Simulation summary

| Formula | Symmetry | Method | Volume [A^3/atom] |
|---|---|---|---|
| rhombohedral MgThN$_2$ | No. 166 | r2SCAN+rVV10 | 14.7 |
| monoclinic Cs$_2$LuYSi$_2$S$_8$ | No. 5 | DFT (r2SCAN) | 28.6 |